monoclinic RhSbAs (space group P2_1/c), p-type carriers / HSE06 + SOC / thermopower at 300 K for a doping level of 1e+18 cm⁻³ 543 μV/K / thermopower at 300 K for a doping level of 1e+19 cm⁻³ 348 μV/K / thermopower at 300 K for a doping level of 1e+20 cm⁻³ 173 μV/K / thermopower at 300 K for a doping level of 1e+21 cm⁻³ 57 μV/K
monoclinic FePSe (space group P2_1/c), electrons in the conduction band / HSE06 + SOC / thermopower at 300 K for a doping level of 1e+18 cm⁻³ -600 μV/K / thermopower at 300 K for a doping level of 1e+19 cm⁻³ -402 μV/K / thermopower at 300 K for a doping level of 1e+20 cm⁻³ -212 μV/K / thermopower at 300 K for a doping level of 1e+21 cm⁻³ -75 μV/K
SnO (space group Pbcm), electrons / HSE06 + SOC / thermopower at 300 K for a doping level of 1e+18 cm⁻³ -495 μV/K / thermopower at 300 K for a doping level of 1e+19 cm⁻³ -300 μV/K / thermopower at 300 K for a doping level of 1e+20 cm⁻³ -135 μV/K / thermopower at 300 K for a doping level of 1e+21 cm⁻³ -41 μV/K
monoclinic ordered PtSe0.5S1.5 (space group C2/m), electrons in the conduction band / r2SCAN + SOC (remark: The undoped crystal's own electrons and holes change the coefficient by 10 μV/K or more up to 10¹⁸ per cm³ at 900 K, and the second set's often at heavier doping and lower temperature too. Those values hang on the gap, and on giving electrons and holes the same relaxation time. r2SCAN usually makes a gap too narrow. HSE06 gives these bands a gap of 1.45 eV) / thermopower at 300 K for a doping level of 1e+18 cm⁻³ -573 μV/K / thermopower at 300 K for a doping level of 1e+19 cm⁻³ -376 μV/K / thermopower at 300 K for a doping level of 1e+20 cm⁻³ -191 μV/K / thermopower at 300 K for a doping level of 1e+21 cm⁻³ -69 μV/K
rhombohedral CdGaSbSe (space group R3m), p-type carriers / HSE06 + SOC / thermopower at 300 K for a doping level of 1e+18 cm⁻³ 312 μV/K / thermopower at 300 K for a doping level of 1e+19 cm⁻³ 142 μV/K / thermopower at 300 K for a doping level of 1e+20 cm⁻³ 58 μV/K
tetragonal YBi2O4Br (space group P4/mmm), p-type carriers / r2SCAN + SOC / thermopower at 300 K for a doping level of 1e+18 cm⁻³ 576 μV/K / thermopower at 300 K for a doping level of 1e+19 cm⁻³ 379 μV/K / thermopower at 300 K for a doping level of 1e+20 cm⁻³ 194 μV/K / thermopower at 300 K for a doping level of 1e+21 cm⁻³ 77 μV/K
tetragonal AgCu2AsS4 (space group I-42m), p-type carriers / HSE06 + SOC / thermopower at 300 K for a doping level of 1e+18 cm⁻³ 463 μV/K / thermopower at 300 K for a doping level of 1e+19 cm⁻³ 278 μV/K / thermopower at 300 K for a doping level of 1e+20 cm⁻³ 144 μV/K / thermopower at 300 K for a doping level of 1e+21 cm⁻³ 67 μV/K
monoclinic BiIn3S6 (space group P2_1/m), electrons in the conduction band / r2SCAN + SOC / thermopower at 300 K for a doping level of 1e+18 cm⁻³ -560 μV/K / thermopower at 300 K for a doping level of 1e+19 cm⁻³ -362 μV/K / thermopower at 300 K for a doping level of 1e+20 cm⁻³ -168 μV/K / thermopower at 300 K for a doping level of 1e+21 cm⁻³ -29 μV/K
orthorhombic Sr2ScGaS5 (space group Cmc2_1), p-type carriers / r2SCAN + SOC / thermopower at 300 K for a doping level of 1e+18 cm⁻³ 572 μV/K / thermopower at 300 K for a doping level of 1e+19 cm⁻³ 376 μV/K / thermopower at 300 K for a doping level of 1e+20 cm⁻³ 197 μV/K / thermopower at 300 K for a doping level of 1e+21 cm⁻³ 70 μV/K
elpasolite Cs2NaBiF6 (space group Fm-3m), electrons in the conduction band / r2SCAN + SOC / thermopower at 300 K for a doping level of 1e+18 cm⁻³ -584 μV/K / thermopower at 300 K for a doping level of 1e+19 cm⁻³ -387 μV/K / thermopower at 300 K for a doping level of 1e+20 cm⁻³ -198 μV/K / thermopower at 300 K for a doping level of 1e+21 cm⁻³ -63 μV/K
trigonal Pd3P2S8 (space group P-3m1), p-type carriers / r2SCAN + SOC / thermopower at 300 K for a doping level of 1e+18 cm⁻³ 561 μV/K / thermopower at 300 K for a doping level of 1e+19 cm⁻³ 365 μV/K / thermopower at 300 K for a doping level of 1e+20 cm⁻³ 188 μV/K / thermopower at 300 K for a doping level of 1e+21 cm⁻³ 78 μV/K
tetragonal Pt3Ge (space group I4/mcm), electrons in the conduction band / r2SCAN + SOC (remark: The undoped crystal's own electrons and holes change the coefficient by 10 μV/K or more up to 10²⁰ per cm³ at 300 K, up to 10²¹ at 600 K and up to 10²¹ at 900 K, and the second set's often at heavier doping and lower temperature too. Those values, of which some even have their sign reversed, hang on the overlap, and on giving electrons and holes the same relaxation time. HSE06 gives these bands no gap) / thermopower at 300 K for a doping level of 1e+18 cm⁻³ 39 μV/K / thermopower at 300 K for a doping level of 1e+19 cm⁻³ 37 μV/K / thermopower at 300 K for a doping level of 1e+20 cm⁻³ 26 μV/K / thermopower at 300 K for a doping level of 1e+21 cm⁻³ -30 μV/K
monoclinic GaVO4 (space group C2/m), p-type carriers / HSE06 + SOC / thermopower at 300 K for a doping level of 1e+18 cm⁻³ 716 μV/K / thermopower at 300 K for a doping level of 1e+19 cm⁻³ 518 μV/K / thermopower at 300 K for a doping level of 1e+20 cm⁻³ 323 μV/K / thermopower at 300 K for a doping level of 1e+21 cm⁻³ 146 μV/K
Hf2ZrNi4Bi4 (space group I-42m), electrons / HSE06 + SOC / thermopower at 300 K for a doping level of 1e+18 cm⁻³ -481 μV/K / thermopower at 300 K for a doping level of 1e+19 cm⁻³ -291 μV/K / thermopower at 300 K for a doping level of 1e+20 cm⁻³ -141 μV/K / thermopower at 300 K for a doping level of 1e+21 cm⁻³ -47 μV/K
LiSmCu2P2 (space group P-3m1), electrons / r2SCAN + SOC (remark: The undoped crystal's own electrons and holes change the coefficient by 10 μV/K or more up to 10²⁰ per cm³ at 300 K, up to 10²¹ at 600 K and up to 10²¹ at 900 K, and the second set's often at heavier doping and lower temperature too. Those values hang on the overlap, and on giving electrons and holes the same relaxation time. r2SCAN can close a real gap. In the DFT code and without spin-orbit coupling, HSE06 gives these bands no gap) / thermopower at 300 K for a doping level of 1e+18 cm⁻³ -4 μV/K / thermopower at 300 K for a doping level of 1e+19 cm⁻³ -4 μV/K / thermopower at 300 K for a doping level of 1e+20 cm⁻³ -5 μV/K / thermopower at 300 K for a doping level of 1e+21 cm⁻³ -9 μV/K
monoclinic PdSO4 (space group C2/c), p-type carriers / HSE06 + SOC (remark: The holes are so heavy that they may hop rather than move in bands, which the calculation assumes) / thermopower at 300 K for a doping level of 1e+18 cm⁻³ 759 μV/K / thermopower at 300 K for a doping level of 1e+19 cm⁻³ 560 μV/K / thermopower at 300 K for a doping level of 1e+20 cm⁻³ 363 μV/K / thermopower at 300 K for a doping level of 1e+21 cm⁻³ 172 μV/K
tetragonal CaTi4O9 (space group P4/n), electrons in the conduction band / r2SCAN + SOC / thermopower at 300 K for a doping level of 1e+18 cm⁻³ -620 μV/K / thermopower at 300 K for a doping level of 1e+19 cm⁻³ -422 μV/K / thermopower at 300 K for a doping level of 1e+20 cm⁻³ -227 μV/K / thermopower at 300 K for a doping level of 1e+21 cm⁻³ -55 μV/K
monoclinic Sb2S3 (space group C2/m), electrons in the conduction band / HSE06 + SOC / thermopower at 300 K for a doping level of 1e+18 cm⁻³ -482 μV/K / thermopower at 300 K for a doping level of 1e+19 cm⁻³ -289 μV/K / thermopower at 300 K for a doping level of 1e+20 cm⁻³ -124 μV/K / thermopower at 300 K for a doping level of 1e+21 cm⁻³ -17 μV/K
orthorhombic BaIn2Te4 (space group Cccm), p-type carriers / HSE06 + SOC / thermopower at 300 K for a doping level of 1e+18 cm⁻³ 495 μV/K / thermopower at 300 K for a doping level of 1e+19 cm⁻³ 303 μV/K / thermopower at 300 K for a doping level of 1e+20 cm⁻³ 141 μV/K / thermopower at 300 K for a doping level of 1e+21 cm⁻³ 40 μV/K
Cu3NbSe3S (space group R3m), holes / r2SCAN + SOC / thermopower at 300 K for a doping level of 1e+18 cm⁻³ 522 μV/K / thermopower at 300 K for a doping level of 1e+19 cm⁻³ 332 μV/K / thermopower at 300 K for a doping level of 1e+20 cm⁻³ 181 μV/K / thermopower at 300 K for a doping level of 1e+21 cm⁻³ 68 μV/K
elpasolite K2NaAlF6, p-type carriers / r2SCAN + SOC (remark: The holes are so heavy that they may hop rather than move in bands, which the calculation assumes) / thermopower at 300 K for a doping level of 1e+18 cm⁻³ 829 μV/K / thermopower at 300 K for a doping level of 1e+19 cm⁻³ 631 μV/K / thermopower at 300 K for a doping level of 1e+20 cm⁻³ 432 μV/K / thermopower at 300 K for a doping level of 1e+21 cm⁻³ 235 μV/K
monoclinic BiScO3, p-type carriers / r2SCAN + SOC / thermopower at 300 K for a doping level of 1e+18 cm⁻³ 700 μV/K / thermopower at 300 K for a doping level of 1e+19 cm⁻³ 502 μV/K / thermopower at 300 K for a doping level of 1e+20 cm⁻³ 309 μV/K / thermopower at 300 K for a doping level of 1e+21 cm⁻³ 142 μV/K
Rb2PtH4 (space group P42/mnm), holes / r2SCAN + SOC (remark: The holes are so heavy that they may hop rather than move in bands, which the calculation assumes) / thermopower at 300 K for a doping level of 1e+18 cm⁻³ 837 μV/K / thermopower at 300 K for a doping level of 1e+19 cm⁻³ 638 μV/K / thermopower at 300 K for a doping level of 1e+20 cm⁻³ 440 μV/K / thermopower at 300 K for a doping level of 1e+21 cm⁻³ 239 μV/K
K3PtH5 (space group P4/mbm), holes / HSE06 + SOC / thermopower at 300 K for a doping level of 1e+18 cm⁻³ 581 μV/K / thermopower at 300 K for a doping level of 1e+19 cm⁻³ 383 μV/K / thermopower at 300 K for a doping level of 1e+20 cm⁻³ 194 μV/K / thermopower at 300 K for a doping level of 1e+21 cm⁻³ 57 μV/K
SrH2 (space group P63/mmc), holes / HSE06 + SOC / thermopower at 300 K for a doping level of 1e+18 cm⁻³ 418 μV/K / thermopower at 300 K for a doping level of 1e+19 cm⁻³ 225 μV/K / thermopower at 300 K for a doping level of 1e+20 cm⁻³ 69 μV/K
tetragonal AgCd2InS4 (space group I-42m), p-type carriers / r2SCAN + SOC (remark: The undoped crystal's own electrons and holes change the coefficient by 10 μV/K or more up to 10¹⁸ per cm³ at 900 K, and the second set's often at heavier doping and lower temperature too. Those values hang on the gap, and on giving electrons and holes the same relaxation time. r2SCAN usually makes a gap too narrow. HSE06 gives these bands a gap of 1.77 eV) / thermopower at 300 K for a doping level of 1e+18 cm⁻³ 527 μV/K / thermopower at 300 K for a doping level of 1e+19 cm⁻³ 335 μV/K / thermopower at 300 K for a doping level of 1e+20 cm⁻³ 180 μV/K / thermopower at 300 K for a doping level of 1e+21 cm⁻³ 78 μV/K
monoclinic Ge2TeS2 (space group Cc), electrons in the conduction band / r2SCAN + SOC / thermopower at 300 K for a doping level of 1e+18 cm⁻³ -562 μV/K / thermopower at 300 K for a doping level of 1e+19 cm⁻³ -367 μV/K / thermopower at 300 K for a doping level of 1e+20 cm⁻³ -196 μV/K / thermopower at 300 K for a doping level of 1e+21 cm⁻³ -69 μV/K
triclinic Li2UMo2O10 (space group P-1), p-type carriers / r2SCAN + SOC (remark: The holes are so heavy that they may hop rather than move in bands, which the calculation assumes) / thermopower at 300 K for a doping level of 1e+18 cm⁻³ 779 μV/K / thermopower at 300 K for a doping level of 1e+19 cm⁻³ 581 μV/K / thermopower at 300 K for a doping level of 1e+20 cm⁻³ 382 μV/K / thermopower at 300 K for a doping level of 1e+21 cm⁻³ 177 μV/K
PrAgSn (space group P63mc), electrons / r2SCAN + SOC (remark: The undoped crystal's own electrons and holes change the coefficient by 10 μV/K or more up to 10²¹ per cm³ at 300 K, up to 10²¹ at 600 K and up to 10²¹ at 900 K, and the second set's often at heavier doping and lower temperature too. Those values hang on the overlap, and on giving electrons and holes the same relaxation time. r2SCAN can close a real gap. In the DFT code and without spin-orbit coupling, HSE06 gives these bands no gap) / thermopower at 300 K for a doping level of 1e+18 cm⁻³ -21 μV/K / thermopower at 300 K for a doping level of 1e+19 cm⁻³ -21 μV/K / thermopower at 300 K for a doping level of 1e+20 cm⁻³ -22 μV/K / thermopower at 300 K for a doping level of 1e+21 cm⁻³ -24 μV/K
rhombohedral CaAl2As2O7 (space group R32), electrons in the conduction band / HSE06 + SOC / thermopower at 300 K for a doping level of 1e+18 cm⁻³ -645 μV/K / thermopower at 300 K for a doping level of 1e+19 cm⁻³ -447 μV/K / thermopower at 300 K for a doping level of 1e+20 cm⁻³ -249 μV/K / thermopower at 300 K for a doping level of 1e+21 cm⁻³ -66 μV/K
orthorhombic AgBi2InS5 (space group Cmc2_1), electrons in the conduction band / r2SCAN + SOC (remark: The undoped crystal's own electrons and holes change the coefficient by 10 μV/K or more up to 10¹⁸ per cm³ at 900 K, and the second set's often at heavier doping and lower temperature too. Those values hang on the gap, and on giving electrons and holes the same relaxation time. r2SCAN usually makes a gap too narrow. HSE06 gives these bands a gap of 1.51 eV) / thermopower at 300 K for a doping level of 1e+18 cm⁻³ -478 μV/K / thermopower at 300 K for a doping level of 1e+19 cm⁻³ -283 μV/K / thermopower at 300 K for a doping level of 1e+20 cm⁻³ -115 μV/K / thermopower at 300 K for a doping level of 1e+21 cm⁻³ -52 μV/K
rhombohedral Y3In3TiS8 (space group R-3m), p-type carriers / r2SCAN + SOC (remark: The undoped crystal's own electrons and holes change the coefficient by 10 μV/K or more up to 10¹⁹ per cm³ at 300 K, up to 10¹⁹ at 600 K and up to 10²⁰ at 900 K, and the second set's often at heavier doping and lower temperature too. Those values hang on the gap, and on giving electrons and holes the same relaxation time. r2SCAN usually makes a gap too narrow. HSE06 gives these bands a gap of 0.30 eV) / thermopower at 300 K for a doping level of 1e+18 cm⁻³ 68 μV/K / thermopower at 300 K for a doping level of 1e+19 cm⁻³ 97 μV/K / thermopower at 300 K for a doping level of 1e+20 cm⁻³ 50 μV/K